Calculated properties

Formula & Space group & System & Method & DOS within ~0.4 eV of E$_{F}$ [states/eV per atom] \\
\hline
WAl$_{5}$ & No. 182 & substitutional Sn on the W site, 1/8 substitution & r2SCAN meta-GGA & 0.295 \\